First-principles data

Formula & Space group & Functional & Remark & net magnetization [Bohr magnetons per atom] \\
\hline
Sr3Co2O8 & R-3m, no. 166 & r²SCAN & - & 0.0 \\
Ta2Co3Si4 & Cmce, no. 64 & r²SCAN & - & 0.0 \\
Li2EuGeSe4 & I-42m, no. 121 & r²SCAN & - & 0.0 \\
Ir4Cu2B3 & Amm2, no. 38 & GGA-PBE & - & 0.0 \\
NaNbS2 & P63/mmc & r²SCAN+rVV10 & - & 0.0 \\
hexagonal YAlO3 & P63/mmc & r²SCAN & - & 0.0 \\
Bi4MnSe7 & C2/m & r²SCAN+rVV10 & - & 0.0 \\
CsGa27Ge25Te26 & P3, no. 143 & r²SCAN+rVV10 & - & 0.0 \\
NaAs4O6Br & C2/m, no. 12 & r²SCAN+rVV10 & - & 0.0 \\
CoThF6 & R-3, no. 148 & r²SCAN+U & the magnetic order is undecided & 0.4 \\
Lu2Se3 & Fddd & r²SCAN & - & 0.0 \\
dysprosium metaborate & R-3, no. 148 & r²SCAN+rVV10 & 4f moments left out & 0.0 \\
cadmium stannate & Pbam, no. 55 & GGA-PBE & - & 0.0 \\
LaNi2Al3 & Cmcm, no. 63 & GGA-PBE & - & 0.0 \\
potassium tetrachloromanganate(II) & I212121, no. 24 & r²SCAN+U & - & 0.0 \\
ferric chloride & R-3c, no. 167 & r²SCAN+U & - & 0.0 \\
KEuGeS4 & P21, no. 4 & r²SCAN+rVV10 & the magnetic order is undecided & 0.9 \\
4H-cadmium iodide & - & HSEsol & - & 0.0 \\
SrNiO2 & Cmcm, no. 63 & r²SCAN+rVV10 & - & 0.0 \\
CaNi3O4 & Pm-3n, no. 223 & r²SCAN+U & - & 0.0 \\
Li2MgTi2O6 & C2/m & r²SCAN & - & 0.0 \\
KLiMg2Bi2 & P-3m1 & r²SCAN & - & 0.0 \\
CrVF4 & C2/m, no. 12 & r²SCAN+U & - & 0.2 \\
orthorhombic lithium manganese(III) oxide & - & r²SCAN+U & - & 0.0 \\
SOBr2 & P21/c, no. 14 & r²SCAN+D4 & - & 0.0 \\
KNO3 & P-421m & GGA-PBE & - & 0.0 \\
Ti2Pd2Pb & P4/mbm, no. 127 & r²SCAN & - & 0.0 \\
ScMnRh4Sb2 & R-3m, no. 166 & r²SCAN & - & 0.0 \\
ScTiRh2 & Fm-3m, no. 225 & r²SCAN & - & 0.0 \\
Na5NiS4 & I-42m, no. 121 & BEEF-vdW & - & 0.0 \\
Nb3PdH3 & P4/mmm & GGA-PBE & - & 0.0 \\
CeMnSbO & P4/nmm, no. 129 & r²SCAN & - & 0.0 \\